Computed values

Crystal  Symmetry  Case  Functional  Remark  Result  lab value
cubic Cu3AsSe4  No. 215  -1% uniaxial strain along [001]  PET-OMat-S (machine-learned potential)  -  volume 22 Å³ per atom  -
monoclinic ZrHf2Se4Te2  No. 8  -  DFT-LDA  -  density of states within about 0.2 eV of the Fermi level 0.150 states/eV per atom  -
cubic NbSi  No. 216  -  DFT (r2SCAN)  -  density of states within about 0.4 eV of the Fermi level 0.898 states/eV per atom; energy relative to the Cmmm structure 1201 meV/atom  -
body-centered cubic Ar  -  -  rVV10  -  mean electron mass 0.54 electron masses  Ar (solid, Fm-3m): electron mass 0.5 m_e (from Wannier series of Xe impurity, impurity exciton spectra)
orthorhombic SnCuAg2Te4  No. 40  -  DFT (PBEsol)  -  energy of formation -0.1 eV per atom  -
orthorhombic MnZn2PN4  No. 38  -  DFT (r2SCAN)  -  net moment 0.0 μB per atom  -
WSn2Se6  P-6m2  -  SevenNet-l3i5 (machine-learned potential)  doubtful: it includes the strain energy of another functional's geometry  energy of formation -0.2 eV per atom  -
PbTi2HfO6  Fm-3m  at 8 GPa  LAK  doubtful  density of states within about 0.2 eV of the Fermi level 0.316 states/eV per atom; largest spin moment on one atom 1.020 μB  -